Simulation summary

r2SCAN+D3(BJ) run on trigonal SnSiS4 (space group No. 156) (remark: doubtful) finished: hole mass (harmonic mean over directions) = 0.804 m_e
PBEsol+D3(BJ) run on tetragonal potassium antimony hexafluoride (space group No. 132) finished: hole mass (harmonic mean over directions) = 5.976 m_e
rVV10 run on GaB2N3 (space group R32) (remark: doubtful) finished: hole mass (harmonic mean over directions) = 0.886 m_e
PBE run on orthorhombic Al2B2N3P (space group No. 38) (remark: doubtful: the gap is so narrow that the bands may be inverted) finished: hole mass (harmonic mean over directions) = 0.533 m_e